First-principles data

Task: estimate the DD-r2SCAN result for W replacing Hf in o-hafnium oxide (Pca21, No. 29) (minimum-energy configuration at every charge state) (remark: not checked against measurements).
Answer: algebraically smallest eigenvalue of P_ij, the elastic dipole tensor, in the +2 charge state with E_F at the valence-band edge (positive if the crystal expands) -11.7 eV, middle principal elastic dipole moment at charge +2, Fermi level at VBM (sign convention: positive expands the crystal) -8.2 eV and largest eigenvalue of the defect force-dipole tensor at charge +2, with the Fermi level at the valence band edge (positive when the defect expands the lattice) -0.4 eV

Q: What does ωB97X-D3(BJ) give for the transition state of the gas-phase reaction RuCp2 + Si(OH)3(Si(OH)3) → Ru(Si(OH)3)Cp + Si(OH)3(cyclo[CHCHCHCHCH]) (singlet path, step 2 of 2; second reactant: a molecular model of an oxygen vacancy, which is an Si-Si bond; surface modeled: silica)?
A: The imaginary frequency magnitude is 110 cm-1, the d(Ru–Si) of the additional bond between the reactants is 2.93 angstrom, the Mayer bond order of the extra ruthenium–silicon bond connecting the two reactant fragments is 0.21 and the Hirshfeld charge of the first reactant fragment is 0.20 e.

Task: estimate the r2SCAN+rVV10//rev-vdW-DF2 result for the elementary step cyclo[C(CHCH)CCHCHCH]* + O* -> cyclo[C(CCH)CCHCHCH]* + OH* on the Rh(211) surface (remark: not checked against measurements; the slab's lower magnetic state isn't used).
Answer: ΔE_rxn (species adsorbed separately) -0.45 eV

Task: estimate the GGA-PBEsol result for P-doped wurtzite Al0.67Sc0.33N (8.33% anion substitution) (unstressed, one Al32Sc16P4N44 SQS, uniform polarity inversion across the flat-layer hexagonal state) (remark: not checked against measurements).
Answer: ferroelectric switching energy barrier 146.8 meV per formula unit, reaction energy of polarization switching, E_final − E_initial, without dopant rearrangement 9.3 meV per formula unit and spontaneous polarisation along c, taken as half the switched charge 103.8 μC cm⁻²

Task: estimate the rev-vdW-DF2 result for an adlayer of Cp on Ir(211) (1.82 nm² cell).
Answer: work function at a coverage of 2.2 per nm² 3.96 eV, mean atoms-in-molecules (Bader) net charge per adsorbate at 2.2 per square nanometre -0.19 e, work function at a coverage of 2.7 per nm² 3.82 eV, mean atoms-in-molecules (Bader) net charge per adsorbate at 2.7 per square nanometre -0.25 e, work function at a coverage of 3.3 per nm² 3.64 eV and mean atoms-in-molecules (Bader) net charge per adsorbate at 3.3 per square nanometre -0.30 e

Q: What does a collision-limit estimate on ωB97M(2)//PBE0-D3(BJ) give for the gas-phase reaction AlH3(SMe2) → AlH3 + Me2S (remark: not checked against measurements)?
A: The upper bound on log10(k∞/s⁻¹) at 200 °C is 7.3, the upper bound on log10(k∞/s⁻¹) at 300 °C is 8.9 and the upper bound on log10(k∞/s⁻¹) at 400 °C is 10.0.

Q: What does r2SCAN with HSE06 band edges give for Ag on Si's site in β-Si3N4 (P63/m) (with the pure elements as reservoirs) (remark: not converged with the cell's size; not checked against measurements)?
A: The defect formation energy with E_F halfway between the VBM and CBM is 8.30 eV and the thermodynamically stable charge state at E_F = E_VBM + E_g/2 is -2 e.

Q: What does HISS give for interstitial O in amorphous InGaZnO4 of low density (4.75 g/cm³) (at a site where it rests at charge 0 as a peroxide ion, with O bonded to Ga at 1.84 Å, and O bonded to Zn at 1.90 Å, In at 2.18 Å, Fermi level at the conduction band minimum, against ½O2) (remark: a learned potential made the glass; not checked against measurements, and a related check on crystals missed; one site in one model)?
A: The formation energy in charge state 0 is 0.55 eV and the formation energy in charge state -2 is -1.82 eV.

Q: What does RPBE//rev-vdW-DF2 give for the reaction cyclo[CH2CH2CH2CH2CH2]* → cyclo[CH2CH2CH2CH2CH]* + H* on Si-terminated C49-TiSi2(021) (axes a < c < b)?
A: The transition-state energy referenced to the vapor-phase reactant is 1.85 eV.

Q: What does r2SCAN+rVV10 give for magnesium- and vanadium-codoped wurtzite AlN, with 16.7% and 8.33% of cation sites occupied, respectively (stress-free, Al36Mg8V4N48 SQS supercell, one configuration)?
A: The clamped static relative permittivity perpendicular to the c axis is 9.21 and the ε_∥(0) for E ∥ c at fixed strain is 10.94.

Q: What does transition-state theory on r2SCAN+rVV10 give for one CO molecule in Si4O5N2 glass (at the bottleneck of one simulation cell, within a ring of 7 Si, 3 N and 4 O, centered 2.12 Å from the nearest atom of the unperturbed glass, shortest contact C···O 2.42 Å) (remark: not checked against measurements; a learned potential made the glass; for the intact gas, which may also react with the glass; uncertain by an order of magnitude or more; a real film may be far more permeable)?
A: The log₁₀ gas permeability in mol·m/(m²·s·Pa), that cell, dilute limit, 25 °C is -50.7, the log₁₀ gas permeability in mol·m/(m²·s·Pa), that cell, dilute limit, 200 °C is -37.8, the log₁₀ gas permeability in mol·m/(m²·s·Pa), that cell, dilute limit, 400 °C is -31.3 and the log₁₀ gas permeability in mol·m/(m²·s·Pa), that cell, dilute limit, 900 °C is -24.5.

Task: estimate the CCSD(T)//ωB97X-D3(BJ) result for the gas-phase electron-impact dissociative ionization CuI + e⁻ → I⁺ + Cu + 2e⁻ (remark: not checked against measurements; includes a large, rough spin-orbit shift).
Answer: 0 K thermochemical limit for the reaction 13.04 eV

Task: estimate the ωB97X-D3(BJ) result for gaseous IrBr(CO)3⁺ (doublet, cation of: bromotricarbonyliridium).
Answer: θ_max(C–Ir–C) 174 °

Q: What does HSE06-D3(BJ)//r2SCAN+rVV10 give for the etch step (*Si)3SiF + HF(g) → (*Si)2SiF2 + *SiH (HF breaking the Si-Si back bond) on Si(111) with one F on each top Si atom (cell area 1.15 nm²) (remark: r2SCAN+rVV10 missed its lab check on barriers)?
A: The intrinsic barrier from the adsorbed state is 1.75 eV, the energy of the TS referenced to the separated reactants is 1.67 eV, the reverse barrier is 1.98 eV and the overall barrier height, max(E_j − E_i) for state j after state i is 1.75 eV.

Task: estimate the GGA-PBEsol result for t-HfO2:Ca (P42/nmc) with 3.12% Ca on the cation sublattice and 1.56% charge-compensating V_O on the O sublattice (ε_xx = ε_yy = +2% referred to the polar phase's (111) plane, this phase's own lowest-energy orientation, one SQS realization, Hf31CaO63) (remark: not checked against measurements; the tetragonal cell is distorted, and is tetragonal only on average).
Answer: direction-averaged optical permittivity 5.05

Q: What does binary-encounter-Bethe (BEB) theory on Hartree-Fock orbitals with an ωB97M-V threshold give for gaseous AlMe(OtBu) (name: (tert-butoxo)(methyl)aluminium) (remark: not checked against measurements)?
A: The total electron impact ionisation cross-section at 8 eV is 0.245 Å², the total electron impact ionisation cross-section at 10 eV is 0.684 Å², the total electron impact ionisation cross-section at 12 eV is 1.12 Å², the total electron impact ionisation cross-section at 15 eV is 2.54 Å², the total electron impact ionisation cross-section at 20 eV is 6.51 Å² and the total electron impact ionisation cross-section at 30 eV is 12.3 Å².

Q: What does HSE06 ΔSCF on r2SCAN geometries give for Cl replacing O complexed with N replacing O in α-alumina (charge +2, atom: Al with 3 O at 1.73 to 1.77 Å, 1 N at 2.11 Å and 1 Cl at 2.14 Å, 2.1 Å from the defect) (remark: such values missed their lab check, which had only other elements)?
A: The Al 2p core-level shift relative to the perfect crystal is 1.10 eV.

Q: What does LAK on r2SCAN geometries give for a Ga atom (neighbours O at 1.85, 1.88 and 1.89 Å; nearest metal Ga at 2.87 Å; 1.87 Å from the defect) with the most spin in its sphere at an O vacancy holding one H (charge 0; as H on metal; the missing O was bonded to 3 Ga; nearest metals Ga at 1.9 Å, Ga at 1.9 Å, Ga at 2.0 Å, Ga at 3.3 Å and Ga at 3.3 Å) in a-InGaZnO (In:Ga:Zn = 1:3:2) (remark: a learned potential made the glass; it may ionize in a larger cell; this form is never the stable one in HSE06)?
A: The N_s↑ − N_s↓ in the atom's PAW sphere is 0.190 electrons, the spin-up minus spin-down p occupancy of the atom's PAW sphere is 0.131 electrons and the d-orbital spin population in the atom's PAW sphere is -0.003 electrons.

Task: estimate the DD-r2SCAN result for Au replacing Ga in 3C-gallium phosphide (net spin moment: 1 μB for charge -1, 0 μB for charge -2) (remark: such values missed their lab check).
Answer: E_em for electron capture at q = -1 (vertical, if radiative) 1.14 eV, vertical optical transition energy for electron ionization at q = -2 1.43 eV, vertical emission energy for recombination of a valence band hole with the defect in charge state -2 0.93 eV and vertical absorption energy for exciting a valence band electron to the defect at charge -1 1.22 eV

Task: estimate the ωB97M-V//ωB97X-D3(BJ) result for the gas-phase dissociation RuI(CO)⁻ → RuI⁻ + CO (remark: not checked against measurements).
Answer: dissociation energy D_0 2.70 eV

Task: estimate the HSE result for C replacing N complexed with a H interstitial in wurtzite aluminum nitride (charge +1, spin 1/2, about Cs symmetry, nucleus: Al with 3 N at 1.84 to 1.85 Å and 1 C at 2.22 Å, 2.22 Å from the atom with the most spin) (remark: the isotropic part lacks core polarization).
Answer: isotropic hyperfine parameter a for ²⁷Al -32.1 MHz and ²⁷Al dipolar hyperfine coupling b (A_∥ = a_iso + 2b) 10.8 MHz

Task: estimate the HSE06 (relaxed in HSE06) result for an O vacancy in amorphous In-Zn oxide (In:Zn = 2:1) (168-atom sample no. 3, Fermi level at the conduction band minimum, against ½O2) (remark: a learned potential made the glass; not checked against measurements; corrected for the glass's own relaxation).
Answer: formation energy at the most stable site in charge state +2 1.35 eV

Task: estimate the r2SCAN+rVV10 on rescaled rev-vdW-DF2 geometries result for Ni in place of one Al atom 4.0 Å below the Al-terminated Al3Ta(110) surface (remark: the same calculation in rev-vdW-DF2 missed its lab check on pure metals).
Answer: energy change on replacing one Al with Ni (solid Al and ferromagnetic solid Ni reservoirs) 0.84 eV

Q: What does PBE0-D3(BJ) give for the gas-phase reaction LaMe3 + H2O → LaMe2(OH) + CH4 (remark: not checked against measurements; the reactants first form a complex; the barrier from the reactants' complex may be much higher)?
A: The enthalpy of activation at 298 K (one step, relative to separated reactants) is -79.0 kJ mol⁻¹ and the S(TS) − ΣS(separated reactants) at 298 K and 1 bar, one step is -140 J/(mol K).

Q: What does ωB97M-V//ωB97X-D3(BJ) give for the gas-phase dissociation Se(SiMe3)2⁻ → Se(SiMe3)⁻ + SiMe3 (remark: not checked against measurements; the ion is at best metastable)?
A: The dissociation energy D_0 is 0.47 eV.

Q: What does r²SCAN give for Cl on S's site next to N on S's site in 2H-WS2 (P63/mmc) (2H polytype, at the measured lattice, charge 0, atom: Cl with 3 W at 2.52 Å, 1 N at 2.77 Å and 6 S at 3.16 to 3.17 Å, part of the defect)?
A: The net Bader charge on Cl in the ground state is -0.51 e.

Task: estimate the harmonic transition-state theory on rev-vdW-DF2 result for decomposition of adsorbed CH3N(CH3)CCH to adsorbed N(CH3)2 and adsorbed CHC on Al/Ni-terminated NiAl(110) (remark: this method missed its lab check on barriers).
Answer: base-10 logarithm of the forward reaction rate constant in s⁻¹ at 200 °C 5.8, base-10 logarithm of the forward reaction rate constant in s⁻¹ at 300 °C 7.1, base-10 logarithm of the forward reaction rate constant in s⁻¹ at 400 °C 8.0, log₁₀(k_−1/s⁻¹), reverse step, per site with θ = 1 for each reacting adsorbate, T = 300 °C 9.6 and reactive sticking coefficient at 300 °C (log10) 0.0

Task: estimate the B2GP-PLYP-D3(BJ)//ωB97X-D3(BJ) result for the gas-phase dissociative ionization e⁻ + TiCl3(OCH2CF3) → TiCl3 + OCH2CF3⁺ (rearranged) + 2 e⁻ (remark: not checked against measurements).
Answer: 0 K thermochemical limit for the reaction 12.04 eV

Q: What does transition-state theory on ωB97M(2)//PBE0-D3(BJ) give for the gas-phase reaction Ru(hfac)3 + H2O → Ru(OH)(hfac)2 + Hhfac (hfac: hexafluoroacetylacetonato) (remark: not checked against measurements; the saddle lies below the separated products; a lower saddle may have been missed; the barrier from the reactants' complex may be much higher)?
A: The log10 of the rate per molecule in s⁻¹ at a co-reactant partial pressure of 100 Pa and 200 °C is -9.7, the log10 of the rate per molecule in s⁻¹ at a co-reactant partial pressure of 100 Pa and 300 °C is -7.6 and the log10 of the rate per molecule in s⁻¹ at a co-reactant partial pressure of 100 Pa and 400 °C is -6.0.

Task: estimate the ωB97M-V without VV10//ωB97X-D3(BJ) result for gaseous FeH(CO) (name: carbonylhydridoiron) (remark: not checked against measurements).
Answer: orientationally averaged static electronic polarizability 7.86 Å³

Q: What does harmonic transition-state theory on optB88-vdW//rev-vdW-DF2 give for MoOCl3* dissociation to MoCl3* and O* on Mo/Si-terminated t-MoSi2(110) (remark: the same calculation in rev-vdW-DF2 missed its lab check on barriers; no saddle, as the path falls straight to the products)?
A: The base-10 logarithm of the forward reaction rate constant in s⁻¹ at 200 °C is 5.5, the base-10 logarithm of the forward reaction rate constant in s⁻¹ at 300 °C is 6.7, the base-10 logarithm of the forward reaction rate constant in s⁻¹ at 400 °C is 7.6, the log₁₀(k_−1/s⁻¹), reverse step, per site with θ = 1 for each reacting adsorbate, T = 300 °C is 8.5 and the reactive sticking coefficient at 300 °C (log10) is 0.0.

Q: What does r²SCAN give for a Zn atom (bonded to 4 O; 3.47 Å from the defect) at an O vacancy holding one H (charge -1; as H on metal; the missing O was bonded to 1 In and 3 Zn; nearest metals Ga at 1.5 Å, In at 1.8 Å, Zn at 2.5 Å, Zn at 2.6 Å and Zn at 3.3 Å) in a-InGaZnO (In:Ga:Zn = 1:1:4) (remark: not checked against measurements; a learned potential made the glass; metals trap two of the electrons, and in HSE06 such forms are almost never as stable as charge +1; without the cell's charged background, about 0.2 eV higher per unit of positive charge; with the core hole its sign may differ)?
A: The Zn 1s XPS binding energy shift (initial-state approximation) referenced to the mean of all Zn sites in the defect-free film is 0.02 eV and the initial-state Zn 1s core-level binding energy shift relative to the same atom in the defect-free structure is 0.05 eV.